| Compound | Symmetry | Functional | Result | expt. |
|---|---|---|---|---|
| CaO2 (calcium oxide) | I4/mmm, no. 139 | r2SCAN | crystallographic density Dx 3.33 g/cm³; energy above the convex hull of competing phases 80 meV atom⁻¹; cohesive energy 4.67 eV/atom | density 3.23 g/cm³ |
| ScMo2O6 | P21 | r2SCAN+U | crystallographic density Dx 5.28 g/cm³; energy above the convex hull of competing phases 33 meV atom⁻¹ | - |
| YSb3Te6 | R3m, no. 160 | r2SCAN+rVV10 | crystallographic density Dx 6.12 g/cm³; energy above the convex hull of competing phases 15 meV atom⁻¹; cohesive energy 3.28 eV/atom | - |
| NbIrGe | Pnma | PBEsol | crystallographic density Dx 12.89 g/cm³; energy above the convex hull of competing phases 34 meV atom⁻¹; density of states at the Fermi level 0.23 per eV per atom | - |